Simulation summary

PBEsol+DMFT run on TaCr2 (Fd-3m) finished: largest long-lived d-shell local moment in the paramagnetic state = 0.213 Bohr magnetons, largest unscreened (instantaneous) d-shell local moment = 1.973 Bohr magnetons, mass enhancement m*/m = 1.219
HSE06 run on AlB2N3 (Imm2), +2% biaxial strain in the (010) plane, other dimensions held finished: theoretical energy band gap = 4.56 eV
PET-OMat-S (machine-learned potential) run on MnRhF6 (R-3) (remark: not the ground state) finished: elastic tensor component C44 = 31.12 GPa, ν (Hill average) = 0.119, longitudinal sound speed in the polycrystalline material = 3.447 km/s, shear sound speed (polycrystalline) = 2.267 km/s, Debye temperature derived from elastic moduli = 308.8 K
r²SCAN run on ZrTa7 (P4/mmm) finished: atomic volume = 18.6 Å3/atom
optB86b-vdW run on RuCuAl4 (R-3m) finished: ΔHf = -0.26 eV atom⁻¹
PBEsol run on Ga2Al5P4Sb3 (R3m) finished: ΔHf = -0.28 eV atom⁻¹
HSE06 run on CsCl3 (R-3m) finished: theoretical energy band gap = 4.05 eV
OFR2 run on Zr4CN (Cmmm) finished: N(E) within ~0.4 eV of EF = 0.595 states/eV per atom